Calculated properties

| formula | space group | case | functional | result |
|---|---|---|---|---|
| Ta3W2Ru | P4/mmm | Fe substituting for W, 1 in 8 | r2SCAN | a 3.187 Å; c-axis lattice parameter 9.629 Å; avg. dopant–NN distance (8 neighbors) 2.750 Å; ΔV/V (per-atom volumes) -1.059 % |
| monoclinic NiFeSe4 | No. 14 | - | PBEsol | a 5.756 Å; cell length b 5.782 Å; c-axis lattice parameter 5.764 Å; density ρ 7.451 g cm⁻³; ⟨d_NN⟩ 2.354 Å; conventional unit cell angle β 90.42 ° |
| tetragonal Ga6Ag | No. 123 | - | r2SCAN | a 3.978 Å; c-axis lattice parameter 8.071 Å |
| CuAlSeTe | Cc | Cl substituting for Te, 1 in 8 | r2SCAN | a 8.267 Å; cell length b 8.265 Å; c-axis lattice parameter 7.041 Å; avg. dopant–NN distance (4 neighbors) 2.917 Å; ΔV/V (per-atom volumes) 0.517 % |
| In3Al2P5 | I-4m2 | - | HSE06 | a 5.716 Å; cell length b 5.716 Å; c-axis lattice parameter 28.68 Å; density ρ 3.922 g cm⁻³; ⟨d_NN⟩ 2.463 Å; mean Al–neighbor distance (4 nearest neighbors) 2.400 Å |
| MoW3S4Te4 | - | I atom occupying a S lattice site (site 2 of 2) in a sheet, 1 in 12 | r2SCAN | a 3.394 Å; cell length b 11.74 Å; distance between the outermost atomic planes 3.885 Å; avg. dopant–NN distance (3 neighbors) 2.821 Å; relative change in area per atom 1.704 % |
| tetragonal GaAg3Au12 | No. 123 | - | r2SCAN | a 4.139 Å; c-axis lattice parameter 16.21 Å |
| trigonal Mg2SiO4 | No. 164 | In atom occupying a Si lattice site, 25% In | r2SCAN | a 5.952 Å; c-axis lattice parameter 4.949 Å; avg. dopant–NN distance (4 neighbors) 2.027 Å; ΔV/V (per-atom volumes) 4.030 % |